Computed values

lithium cyanamide (Li<sub>2</sub>CN<sub>2</sub>) (I4/mmm), (100) surface, thickness t = 3.7 Å / PBEsol / specific surface energy 0.37 J m-2
(100) SrAu<sub>2</sub>ZnSn surface (I-4m2), thickness t = 11.0 Å / SG4 (remark: doubtful: it includes the strain energy of another functional's geometry) / specific surface energy 0.86 J m-2
(101) MgTa<sub>4</sub>Rh<sub>5</sub> surface (P4/mmm), thickness t = 11.4 Å / r2SCAN / specific surface energy 2.48 J m-2
(010) Ir<sub>5</sub>RhAl<sub>6</sub> surface (Cmmm), thickness t = 19.0 Å / HISS (remark: doubtful: it includes the strain energy of another functional's geometry) / specific surface energy 2.17 J m-2
PdAu3In2 (C2/m), (100) surface, 12.0 Å film / PET-OMat-S (machine-learned potential) / specific surface energy 0.81 J m-2
PtPd4 (I4/m), (110) surface, 13.0 Å film / r2SCAN / specific surface energy 1.83 J m-2
CaTaN2 (R-3m), (10-10) surface, 4.5 Å film / MACE-MPA-0 (machine-learned potential) / specific surface energy 2.29 J m-2
(110) BaSrPdAg surface (F-43m), thickness t = 16.2 Å / PET-OMAD-S (machine-learned potential) / specific surface energy 0.40 J m-2
(100) ordered Cd<sub>0.4</sub>Zn<sub>0.6</sub>Se surface (I-4m2), thickness t = 8.2 Å / GAM (remark: doubtful: it includes the strain energy of another functional's geometry) / specific surface energy 0.26 J m-2
Mo2IrCo (P4/mmm), (110) surface, 3.8 Å film / PBEsol / specific surface energy 3.19 J m-2
(010) Ti<sub>13</sub>Ni<sub>2</sub> surface (P-1), thickness t = 12.8 Å / HISS (remark: doubtful: it includes the strain energy of another functional's geometry) / specific surface energy 2.37 J m-2
NbPtGe (P-6m2), (11-20) surface, 8.6 Å film / HSE06 (remark: doubtful: it includes the strain energy of another functional's geometry) / specific surface energy 1.66 J m-2